{"formula": "α-cristobalite SiO2(101) with 4.9 single silanols per nm²", "case": "C atom (bonded to 3 H and Al) of intact adsorbed AlMe, coverage 0.61 per nm²", "xc": "HSE06 ΔSCF on r2SCAN+rVV10 geometries", "remark": "not checked against measurements", "core-level C 1s binding-energy shift (relative to C bonded to 3 H and Al in gaseous AlMe) [eV]": -1.00}